Q: What does r²SCAN+rVV10 give for orthorhombic Tl<sub>2</sub>CuNbS<sub>4</sub> (Fddd)?
A: The energy spacing of the two uppermost valence bands is 0.00 eV.